Calculated properties

## O_i in amorphous InGaZnO4 with a low mass density of 5.53 g/cm³, EF at the CBM, referenced to ½O2
HSE results
remark: a learned potential made the glass; not checked against measurements, and a related check on crystals missed
site-to-site standard deviation of the formation energy in charge state -2: 0.38 eV

## interstitial oxygen in amorphous indium gallium oxide (In:Ga = 1:5), EF at the CBM, referenced to ½O2
HSE results
remark: a learned potential made the glass; not checked against measurements, and a related check on crystals missed
site-to-site standard deviation of the formation energy in charge state -2: 0.36 eV

## H at an interstitial site in a-SnO2, EF at the CBM, referenced to ½H2
HSE06 (relaxed in HSE06) results
remark: a learned potential made the glass; not checked against measurements
site-to-site standard deviation of the formation energy in charge state +1: 0.29 eV
standard deviation of E_form across sites for q = -1 (only the hydride included at q = -1): 0.58 eV

## interstitial oxygen in amorphous indium zinc oxide (In:Zn = 1:1), EF at the CBM, referenced to ½O2
r²SCAN results
remark: a learned potential made the glass; not checked against measurements, and a related check on crystals missed
site-to-site standard deviation of the formation energy in charge state 0: 0.14 eV

## interstitial hydrogen in amorphous indium silicon oxide (In:Si = 14:1), EF at the CBM, referenced to ½H2
HSE06 (relaxed in HSE06) results
remark: a learned potential made the glass; not checked against measurements; some of its traps are shallow in r2SCAN, and may ionise in a larger cell
site-to-site standard deviation of the formation energy in charge state -1: 0.47 eV

## an O vacancy holding one H in amorphous In-Sn oxide (In:Sn = 9:1), Fermi level at the conduction band minimum, against ½O2 and ½H2
DD-PBE0 results
remark: a learned potential made the glass; not checked against measurements; some of its traps are shallow in r2SCAN, and may ionise in a larger cell
site-to-site standard deviation of the formation energy in charge state +1: 0.51 eV